DFT results

We ran RPBE//rev-vdW-DF2 on the reaction of Rh(acac)3* with O* on Rh(100) to give Rh(CH3C(O)CHC(CH2)O)(acac)2* and OH* (acac: acetylacetonate) and found that its ETS − EIS, with the reactants adsorbed separately as the initial state is 0.75 eV.